Computed values

At the RPBE//rev-vdW-DF2 level, Rh(acac)3 adsorbed on Rh(111) precovered with 11.4 Al per nm² (1.57 nm² cell, acac: acetylacetonate) (remark: the same calculation in rev-vdW-DF2 missed its lab check on clean surfaces; the surface itself rearranges; the layer has a lower arrangement that the search missed; the search may have missed a lower arrangement of the layer) shows an E_ads (negative if bound) of -0.27 eV and an adsorption energy difference from the bare surface (positive if weaker) of -1.82 eV.
At the optB88-vdW//rev-vdW-DF2 level, Ni(EtCp)2 adsorbed on Al/Ni-terminated NiAl(110) precovered with 4.9 C2H5 per nm² (A = 1.64 nm²) (remark: the same calculation in rev-vdW-DF2 missed its lab check on clean surfaces) shows an E_ads (negative if bound) of -1.19 eV and an adsorption energy difference from the bare surface (positive if weaker) of -0.05 eV.